Simulation summary

When a neutral Ga vacancy in BaSrGa4O8 (space group P-31m) (42-atom cell) is calculated with DFT-PBEsol, the theoretical width of the largest electronic gap close to E$_{F}$ is 2.601 eV and the theoretical energy gap between occupied and unoccupied states is 0.000 eV.